Simulation summary

With transition-state theory on RPBE//r2SCAN+rVV10, we obtain for the etch step (*Si)2Si(OH)2 + HF(g) → (*Si)SiF(OH)2 + *SiH (HF breaking the Si-Si back bond; once the site has reacted with 1 H2O) on Si(111) covered by 1 ML H (one per top Si atom) (1.15 nm² cell) (remark: r2SCAN+rVV10 missed its lab check on barriers) a log10 of the rate per empty site in s⁻¹ for gas-phase reactant at 1 Torr crossing the barrier at 25 °C of -20.5, a log10 of the rate per empty site in s⁻¹ for gas-phase reactant at 1 Torr crossing the barrier at 250 °C of -10.7, a log10 of the rate per empty site in s⁻¹ for gas-phase reactant at 1 Torr crossing the barrier at 600 °C of -5.4, a log10(k/s⁻¹) from the adsorbed state at 25 °C of -14.6 and a log10(k/s⁻¹) from the adsorbed state at 250 °C of -3.0.
With transition-state theory on HSE06-D3(BJ)//r2SCAN+rVV10, we obtain for the etch step (*O)SiF3 + H2O(g) → *OH + SiF3(OH)(g) (H2O breaking the last Si-O back bond; once the site has reacted with 1 HF) on SiO$_2$(0001) (α-quartz) with a surface hydroxyl density of 9.7 nm⁻² in the form of geminal silanols (1.44 nm² cell) (remark: r2SCAN+rVV10 missed its lab check on barriers) a log10 of the rate per empty site in s⁻¹ for gas-phase reactant at 1 Torr crossing the barrier at 25 °C of -13.3, a log10 of the rate per empty site in s⁻¹ for gas-phase reactant at 1 Torr crossing the barrier at 250 °C of -7.2, a log10 of the rate per empty site in s⁻¹ for gas-phase reactant at 1 Torr crossing the barrier at 600 °C of -3.8, a log10(k/s⁻¹) from the adsorbed state at 25 °C of -7.4, a log10(k/s⁻¹) from the adsorbed state at 250 °C of 1.3 and a log10(k/s⁻¹) from the adsorbed state at 600 °C of 6.0.
Calculations on the reaction GeH4(g) + Cl* → H* + GeH3Cl(g) (exchange with a surface group; the two bonds swap partners) at a surface Ge atom on Cl-covered Ge(001)-2×1 (2.56 nm² cell) with transition-state theory on r2SCAN+rVV10 (remark: not checked against measurements) yield a base-10 logarithm of the per-site rate (s⁻¹, per free site) of barrier crossing from the gas at 1 Torr and 300 °C of -7.3, a base-10 logarithm of the per-site rate (s⁻¹, per free site) of barrier crossing from the gas at 1 Torr and 400 °C of -5.8 and a base-10 logarithm of the per-site rate (s⁻¹, per free site) of barrier crossing from the gas at 1 Torr and 500 °C of -4.6.
With transition-state theory on ωB97M-V//r2SCAN+rVV10, we obtain for the reaction PH3(g) → PH2* + H* (dissociative adsorption; PH2 goes to the Si atom and H to the Ge atom) at the two atoms of one dimer (bare Si and bare Ge) on otherwise hydrogen-covered silicon (001)-(2×1) surface (2.36 nm² cell) (remark: r2SCAN+rVV10 missed its lab check on barriers) a base-10 logarithm of the per-site rate (s⁻¹, per free site) of barrier crossing from the gas at 1 Torr and 400 °C of 3.1, a base-10 logarithm of the per-site rate (s⁻¹, per free site) of barrier crossing from the gas at 1 Torr and 600 °C of 3.0, a base-10 logarithm of the per-site rate (s⁻¹, per free site) of barrier crossing from the gas at 1 Torr and 800 °C of 2.9, a base-10 logarithm of the per-site rate (s⁻¹, per free site) of barrier crossing from the gas at 1 Torr and 1000 °C of 2.9, a log10(k/s⁻¹) from the adsorbed state at 400 °C of 5.6 and a log10(k/s⁻¹) from the adsorbed state at 600 °C of 7.2.
With transition-state theory on rev-vdW-DF2//r2SCAN+rVV10, we obtain for the reaction H(g) + SiH2Cl* → SiH2* + HCl(g) (abstraction by a radical) at a surface C atom on otherwise H-capped (000$\bar{1}$) surface of the 4H polytype of SiC (a neighbouring C bears H, 0.98 nm² cell) (remark: r2SCAN+rVV10 missed its lab check on barriers) a log10 reaction rate (s⁻¹ per free site, from the gas, 1 Torr, 1100 °C) of 4.5, a log10 reaction rate (s⁻¹ per free site, from the gas, 1 Torr, 1350 °C) of 4.7 and a log10 reaction rate (s⁻¹ per free site, from the gas, 1 Torr, 1600 °C) of 4.8.
With transition-state theory on RPBE//r2SCAN+rVV10, we obtain for the ligand transfer F* + SiCl2(CH3)2 → Cl* + SiFCl(CH3)2, which hands Cl to a top Hf atom (originally bonded to 6 F) on glassy HfF$_4$ (1.39 nm² cell) (remark: r2SCAN+rVV10 missed its lab check on barriers; one site of one small amorphous model) a log10 of the rate per empty site in s⁻¹ for gas-phase reactant at 1 Torr crossing the barrier at 150 °C of -12.5, a log10 of the rate per empty site in s⁻¹ for gas-phase reactant at 1 Torr crossing the barrier at 250 °C of -10.2 and a log10 of the rate per empty site in s⁻¹ for gas-phase reactant at 1 Torr crossing the barrier at 350 °C of -8.5.